Compound; Symmetry; Case; Theory; Softest optical mode frequency at q = 0 (negative if unstable) [cm^-1]
BeCN2; I-4m2; at 2.5 GPa; r2SCAN; 365.2